DFT results

When KCuFe2O4 (space group Pc) is calculated with DFT-r2SCAN, the ΔEf is -1.5 eV atom⁻¹.
When Ac2NiO4 (space group P4/nmm) is calculated with r2SCAN+U+rVV10, the ΔEf is -3.0 eV atom⁻¹.
We ran DFT-r2SCAN on Li16Nb2ON8 (space group R-3) and found that its ΔEf is -1.0 eV atom⁻¹.
When Ag2F5 (space group C2/m) is calculated with DFT-r2SCAN, the ΔEf is -1.2 eV atom⁻¹.